Calculated properties

Q: What does r²SCAN give for ScRuH (space group Pmma)?
A: The DOS at EF is 0.16 per eV per atom.